Compound & Symmetry & System & Theory & Result \\
\hline
CInTi$_2$ MAX phase (11$\bar{2}$0) surface & - & film 7.8 angstroms in thickness & PET-OMAD-S (machine-learned potential) & E$_{surf}$ 2.35 J/m² \\
K & Im-3m & (110) surface, 11.1 Å film & vdW-DF2 & density of electronic states g(E) within roughly 0.2 eV on either side of the Fermi level 0.693 states/eV per atom \\
monoclinic O$_4$WZr & #7 & - & r²SCAN & density of electronic states g(E) within roughly 0.4 eV on either side of the Fermi level 0.341 states/eV per atom \\
zinc-blende AlP & F-43m & - & revPBE & volume 21.2 Å^3/atom \\